HSE06 hybrid DFT run on stannite copper zinc tin selenide, Au_Cu center, 1 in 8 finished: calculated gap between filled and empty levels = 0.497 eV
r2SCAN meta-GGA run on Cu2Ag4ZnO8 (I4/mmm) finished: density = 5.813 g/cm³, mean distance to the nearest neighbour = 1.951 Å, lattice constant a = 6.593 Å, lattice constant c = 9.883 Å, mean distance from Cu to its 4 nearest neighbours = 1.873 Å, mean distance from Ag to its 4 nearest neighbours = 2.066 Å
r2SCAN meta-GGA run on CuH3NCl (I213, #199), neutral V_H center, 48-atom cell finished: mean outward shift of the defect site's first shell of neighbours = 0.407 Å, largest shift of a host atom = 1.535 Å
optPBE-vdW run on ThZn4 (I4/mmm) finished: density of states within about 0.2 eV of the Fermi level = 0.546 states/eV per atom